First-principles data

Calculations on the reaction Sn (second layer) + Ge (top layer) → Sn (top layer) + Ge (second layer) (direct exchange between the top two layers; the two bonded atoms swap places directly, with no adatom or vacancy to help) on clean Ge(001)-2×1 (2.56 nm² cell) with r2SCAN+rVV10 (remark: a bare dimer is flat rather than buckled in some state) yield a ΔE_ZPE of the reaction of 0.00 eV.